DFT results

spin-polarized r2SCAN+rVV10 on geometries relaxed without spin predicts that a T-phase (P4mm) BaTiO3 (001) layer between two grounded Pt (001) contacts (17 cation planes thick, ending in TiO2, fcc Pt strained to fit the film, abrupt single-domain model, with Hf in place of all the outermost cations at its top interface, polarized toward the top interface, reached by spontaneous reversal from the opposite polarity) (remark: the same calculation in HSE06 missed its lab check) has an n-type Schottky barrier with polarisation pointing away from the interface of 0.40 eV, an EC − EF at the interface that the polarisation points towards of 0.58 eV, a p-type Schottky barrier with polarisation pointing away from the interface of 1.83 eV and a p-type SBH (polarization into the interface) of 1.65 eV.